Computed values

Bi at the Σ5 (210)[001] symmetric tilt grain boundary in bcc Mo, one solute atom per 0.89 nm² by DFT (r2SCAN) (remark: this method missed its lab check) -> energy change on moving the solute from a substitutional site in bulk Mo to the most stable segregation site -1.48 eV
iron segregated at the Mo(001)∥TiN(001) coincidence interface, 1 solute per 0.79 nm², 8:9 surface unit cell match, twist angle 45°, TiN strain -0.7% and -0.7% by DFT-PBEsol (remark: not checked against measurements; an idealized interface, with no sites tried inside the TiN) -> energy change on moving the solute from a substitutional site in bulk Mo to the most stable segregation site -1.90 eV